First-principles data

Task: estimate the r2SCAN meta-GGA result for Ni68Si27W5 metallic glass (remark: a learned potential made the glass).
Answer: Young's modulus 141.039 GPa

Q: What does r2SCAN meta-GGA give for Zr74Mo26 metallic glass (remark: a learned potential made the glass)?
A: The Young's modulus is 56.131 GPa.

Q: What does r2SCAN meta-GGA give for Fe64Si19Zr17 metallic glass (remark: a learned potential made the glass; the density missed its lab check)?
A: The Young's modulus is 131.319 GPa, the mean coordination by solid-angle shells is 12.280 and the mean bond length by solid-angle shells is 2.679 Å.

Q: What does r2SCAN meta-GGA give for Zr65Cu35 metallic glass (remark: a learned potential made the glass)?
A: The Young's modulus is 61.784 GPa.

Q: What does r2SCAN meta-GGA give for amorphous W75Zr25 (remark: a learned potential made the glass)?
A: The Young's modulus is 125.706 GPa.

Task: estimate the r2SCAN meta-GGA result for amorphous Fe66Nb20B14 (remark: a learned potential made the glass; the density missed its lab check).
Answer: Young's modulus 130.117 GPa, mean coordination by solid-angle shells 12.255 and mean bond length by solid-angle shells 2.593 Å